In2Ga2PAs3 [Amm2], Ti substituting for In, 1 in 8 / r²SCAN / total spin magnetic moment of the cell: 1 μB / largest on-site spin moment: 0.828 μB
ZrTiZnGa [I-4m2] / PBEsol / mean density of states in a window of roughly ±0.2 eV centred on E_F: 0.789 states/eV per atom / avg. Fermi velocity v_F: 3.248 10⁵ m/s / arithmetic mean of the Voigt and Reuss shear moduli: 50.74 GPa / polycrystalline Young's modulus (Hill): 133.5 GPa / elastic constant C11: 179.1 GPa / elastic constant C12: 76.32 GPa